Simulation summary

formula & symmetry & case & theory & theoretical band gap [eV] \\
\hline
HfZrO4 & P21/m & (010) surface, 5.4 Å film & PBE0@PBE & 5.47 \\
(110)-oriented CsCl-type RuSc surface & - & 13.6 Å slab & LDA & 0.00 \\